amorphous oxide of Ga and Zn in the atomic ratio 1:2, Zn atom (bonded to 4 O; 3.85 Å from the defect) at interstitial H (charge -1; as a hydroxyl; nearest metals Zn at 2.4 Å, Ga at 2.4 Å, Zn at 2.4 Å, Zn at 2.7 Å and Zn at 2.7 Å) by DFT (r2SCAN) (remark: such values missed their lab check; a learned potential made the glass; metals trap two of the electrons, and in HSE06 such forms are almost never as stable as charge +1) => ⁶⁷Zn C_Q 32.9 MHz, electric field gradient asymmetry parameter 0.15
low-density a-InGaZnO₄ model with ρ = 4.75 g·cm⁻³, Zn atom (bonded to 4 O; 2.34 Å from the defect) at interstitial H (charge -1; as a hydroxyl; nearest metals Zn at 2.3 Å, In at 2.6 Å, In at 2.7 Å, In at 2.8 Å and Ga at 2.9 Å) by DFT (r2SCAN) (remark: such values missed their lab check; a learned potential made the glass; metals trap two of the electrons, and in HSE06 such forms are almost never as stable as charge +1; includes a lasting rearrangement of the glass) => ⁶⁷Zn C_Q 23.4 MHz, electric field gradient asymmetry parameter 0.43
amorphous In-Ga-Zn oxide (In:Ga:Zn = 1:1:2), Zn atom (bonded to 4 O; 3.29 Å from the defect) at interstitial H (charge +1; as a hydroxyl; nearest metals Zn at 2.3 Å, In at 2.6 Å, In at 2.8 Å, Ga at 2.8 Å and Zn at 3.3 Å) by HSE06 on r²SCAN geometries (remark: such values missed their lab check; a learned potential made the glass) => ⁶⁷Zn C_Q 21.0 MHz
amorphous indium gallium zinc oxide with an atomic ratio of In:Ga:Zn = 1:3:6, Zn atom (bonded to 4 O at 1.89 to 2.01 Å), pristine, quenched model 4 by HSE06 on r²SCAN geometries (remark: such values missed their lab check; a learned potential made the glass) => ⁶⁷Zn C_Q -19.5 MHz
amorphous In-Ga-Zn oxide (In:Ga:Zn = 3:1:2), Zn atom (bonded to 4 O at 1.95 to 2.04 Å), defect-free, quenched sample 5 by r²SCAN with semicore states (remark: such values missed their lab check; a learned potential made the glass) => ⁶⁷Zn C_Q 14.7 MHz
amorphous indium gallium zinc oxide with an atomic ratio of In:Ga:Zn = 1:1:4, Zn atom (neighbours O at 2.07, 2.10, 2.13 and 2.27 Å; H at 1.67 Å; nearest metal In at 2.80 Å; 1.67 Å from the defect) at an O vacancy holding one H (charge -1; as H on metal; the missing O was bonded to 1 In and 3 Zn; nearest metals Ga at 1.5 Å, In at 1.8 Å, Zn at 2.5 Å, Zn at 2.6 Å and Zn at 3.3 Å) by LAK on r²SCAN geometries (remark: such values missed their lab check; a learned potential made the glass; metals trap two of the electrons, and in HSE06 such forms are almost never as stable as charge +1) => ⁶⁷Zn C_Q -17.5 MHz, electric field gradient asymmetry parameter 0.76
amorphous oxide of In and Zn in the atomic ratio 1:1, Zn atom (bonded to 5 O; to 4 O without the defect; 2.73 Å from the defect) at interstitial H (charge -1; as a hydroxyl; nearest metals Zn at 2.4 Å, Zn at 2.6 Å, Zn at 2.7 Å, Zn at 2.7 Å and Zn at 2.9 Å) by HSE06 on r²SCAN geometries (remark: such values missed their lab check; a learned potential made the glass; it may ionize in a larger cell; metals trap two of the electrons, and in HSE06 such forms are almost never as stable as charge +1; includes a lasting rearrangement of the glass) => ⁶⁷Zn C_Q 17.3 MHz
amorphous oxide of In and Zn in the atomic ratio 1:3, Zn atom (bonded to 4 O; 3.05 Å from the defect) at an O vacancy (charge +2; the missing O was bonded to 1 In and 3 Zn; nearest metals Zn at 1.9 Å, In at 2.6 Å, Zn at 2.7 Å, Zn at 2.7 Å and Zn at 3.1 Å) by LAK on r²SCAN geometries (remark: such values missed their lab check; a learned potential made the glass) => ⁶⁷Zn C_Q 37.0 MHz
amorphous indium gallium zinc oxide with an atomic ratio of In:Ga:Zn = 5:1:6, Zn atom (bonded to 4 O; 3.09 Å from the defect) at an O vacancy holding one H (charge -1; as H on metal; the missing O was bonded to 1 In and 3 Zn; nearest metals Zn at 1.6 Å, Zn at 1.8 Å, In at 2.0 Å, Zn at 2.2 Å and Zn at 3.1 Å) by DFT (r2SCAN) (remark: such values missed their lab check; a learned potential made the glass; it may ionize in a larger cell; metals trap two of the electrons, and in HSE06 such forms are almost never as stable as charge +1) => ⁶⁷Zn C_Q -16.9 MHz, electric field gradient asymmetry parameter 0.57
amorphous indium gallium zinc oxide with an atomic ratio of In:Ga:Zn = 4:2:3, Zn atom (bonded to 5 O at 1.96 to 2.47 Å), pristine, quenched model 6 by HSE06 on r²SCAN geometries (remark: such values missed their lab check; a learned potential made the glass) => ⁶⁷Zn C_Q 13.1 MHz
amorphous oxide of Ga and Zn in the atomic ratio 1:5, Zn atom (bonded to 4 O at 1.93 to 2.04 Å) (the lower in coupling of 2 such), pristine, quenched model 2 by r²SCAN with semicore states (remark: such values missed their lab check; a learned potential made the glass) => ⁶⁷Zn C_Q 9.3 MHz